Computed values

ZrMoS4 (Pmma), neutral S_Mo, periodic cell with 24 atoms
functional: GFN1-xTB (tight binding)
remark: doubtful: it relaxed to a cell whose proportions differ from the given one's by over 8%
density of states within about 0.4 eV of the Fermi energy: 0.477 states/eV per atom

VTaC2 (R-3m), W_Ta, 1-in-7 replacement
functional: AM05
density of states within about 0.4 eV of the Fermi energy: 0.420 states/eV per atom